Computed values

vdW-DF-cx gives Ba3Be3AsP2H3 (space group R3) (remark: doubtful: it includes the strain energy of another functional's geometry) a ΔH_mix relative to BaBePH (P3m1) and BaBeAsH (P3m1) of -0.007 meV/atom.